DFT results

CsClF6 (space group R-3) by PBEsol+D3 (remark: doubtful) -> electron effective mass m* 3.17 mₑ
Y3IrAl3SnGe (space group P-6), -1.5% strain applied along the [11-20] axis by r²SCAN -> unit-cell edge length a 7.104 Å, unit-cell parameter c 4.279 Å, D_calc 6.554 g/cm³, mean NN distance 2.760 Å, smallest first-neighbour distance of germanium 2.772 Å, longest Ge–X distance (X = first-shell neighbor) 2.994 Å
LiAlSnPbO6 (space group R3) by HSE06 -> volume per atom 11 Å³/atom
Zn2LaBiO6 (space group R-3), +5.4% shear deformation between [11-20] and [1-100] by PBEsol -> electron effective mass m* 0.46 mₑ
Li3LuAs2 (space group P-3m1) by HSE06 -> single-crystal elastic constant C13 21.47 GPa, single-crystal elastic constant C33 126.8 GPa, single-crystal elastic constant C44 51.48 GPa, ν (Hill average) 0.168, longitudinal wave velocity of the polycrystalline aggregate 4.746 km s⁻¹, polycrystalline shear wave velocity 2.999 km s⁻¹
Sr4SnGeO8 (space group Cmmm) by MACE-MPA-0 (machine-learned potential) -> volume per atom 14 Å³/atom
Hf3Ta4TiSi4 (space group Amm2), (001)-plane biaxial strain: -1% by PBEsol -> theoretical band gap Eg 0.0 eV
La2S2Te (space group Immm) by r²SCAN -> D_calc 4.320 g/cm³, mean NN distance 2.944 Å, unit-cell edge length a 4.508 Å, b 5.521 Å, unit-cell parameter c 14.51 Å, average of the 6 shortest interatomic distances from the La site 2.999 Å
CoPt2Pd5 (space group I4/mmm) by PBEsol (remark: doubtful) -> electronic DOS in a window of about ±0.2 eV centered on the Fermi energy 1.535 states/eV per atom, spin polarization ratio near the Fermi energy -35.35 %
Pb2GeSi (space group R3m) by r²SCAN -> formation enthalpy 0.3 eV atom⁻¹
C14H12Br4 (space group P-1), 0.5 GPa by r2SCAN+D3(BJ)-ATM -> electron effective mass m* 0.98 mₑ
CoI3 (space group C2/m), +1.6% strain applied along the [010] axis by rev-vdW-DF2 -> volume per atom 31 Å³/atom
NaCd2InS4 (space group Fmm2) by SevenNet-l3i5 (machine-learned potential) -> volume per atom 27 Å³/atom
La3YLu2O9 (space group P3m1), +1.5% strain applied along the [0001] axis by MS-PBEl -> theoretical direct band gap 4.246 eV
C7H7NO2S4 (space group P2_1/c), 1 GPa by r2SCAN+D4 (remark: doubtful) -> electron effective mass m* 3.52 mₑ
MnIrCuZn (space group F-43m) by LDA (remark: not the ground state) -> magnetic moment 0.9 Bohr magnetons per atom
PtCu2Al (space group P4/mmm) by HSE06 -> theoretical band gap Eg 0.0 eV
CoNi4Cu3 (space group Cmm2) by PET-OMat-S (machine-learned potential) -> volume per atom 11 Å³/atom
Cs2Rb2HgSb2 (space group R-3m) by r²SCAN -> formation enthalpy -0.6 eV atom⁻¹
Fe2P-type Pt2Ge (space group P-62m) by MACE-MPA-0 (machine-learned potential) -> single-crystal elastic constant C44 41.77 GPa, ν (Hill average) 0.431, longitudinal wave velocity of the polycrystalline aggregate 3.762 km s⁻¹, polycrystalline shear wave velocity 1.306 km s⁻¹, Debye temperature from elastic constants 176.5 K
Zr4InBi (space group Cmmm), (100)-plane biaxial strain: +3% by MACE-MPA-0 (machine-learned potential) -> volume per atom 24 Å³/atom
LaPt4CuGa2 (space group R-3m) by r²SCAN -> volume per atom 17 Å³/atom
C18H12N2Se2 (space group P-1), 6 GPa by rVV10 -> volume per atom 9 Å³/atom
triclinic magnesium pyrovanadate by HSE06 -> longest O–X distance (X = first-shell neighbor) 1.802 Å